Simulation summary

[evGW0@PBEsol] K2PbSeTe in P21/m: theoretical band gap = 1.99 eV
[DFT-LDA] orthorhombic PdPtSi2 in Pmn21: theoretical band gap = 0.00 eV
[r²SCAN] rhombohedral Ba2Pt2Al(10-10) in R-3m, slab thickness = 5.0 Å: theoretical band gap = 0.00 eV
[HSE] orthorhombic Au3In4Sb2(010) in Immm, slab thickness = 7.0 Å: theoretical band gap = 0.00 eV
[WC] orthorhombic Ni7Li5 in Pmm2: theoretical band gap = 0.00 eV
[r²SCAN] V3CrAl2C2 in P3m1: theoretical band gap = 0.00 eV
[HISS] hexagonal Y2Ir3Ga in P63/mmc: theoretical band gap = 0.00 eV
[DFT-LDA] tetragonal MnCo2Al3 in P4/mmm: theoretical band gap = 0.00 eV
[HSE] monoclinic Fe2Pt4Ni3 in C2/m: theoretical band gap = 0.00 eV
[HSE] monoclinic CeRuSn in C2/m: theoretical band gap = 0.00 eV
[optPBE-vdW] monoclinic MgCu2SiSe3Te in Cm: theoretical band gap = 0.76 eV
[HSE] monoclinic HfTa2MoC4(010) in C2/m, slab thickness = 7.9 Å: theoretical band gap = 0.00 eV
[HSE] tetragonal Ti4TaRu5(110) in P4/mmm, slab thickness = 6.5 Å: theoretical band gap = 0.00 eV
[GGA-PBEsol] Hf2Ti3CN4 in I4mm, (110) surface, 8.7 Å film: theoretical band gap = 0.00 eV
[GGA-PBEsol] ordered Hf0.5Ti0.5C, slab cut parallel to the (100) plane, thickness ≈ 10 Å, indexed as {110} in the underlying cubic cell: theoretical band gap = 0.00 eV
[rVV10] monoclinic AsSeBr in P21/m: theoretical band gap = 0.92 eV